According to DFT (r2SCAN), cubic Zr₂TcRu in Fm3̄m, No. 225 has a Zr–Ru nearest-neighbor distance of 2.83 Å and a Zr–Tc nearest-neighbor distance of 2.83 Å.
According to hybrid DFT (HSE06), monoclinic NaIn₂PaBr₈ in P2/m, No. 10 has a calculated minimum vertical gap between the valence and conduction bands of 1.33 eV, a calculated Eg (with SOC) of 1.13 eV and a calculated lowest direct energy gap with spin–orbit effects of 1.13 eV.
According to DFT (r2SCAN), rhombohedral Ti₄RhIr₂ in R3̄m, No. 166 has a Ti–Ir nearest-neighbor distance of 2.57 Å and a Ti–Rh nearest-neighbor distance of 2.69 Å.
At the DFT (r2SCAN) level, rhombohedral Al₈BC₅ in R3̄m, No. 166 shows a compression modulus of 160 GPa.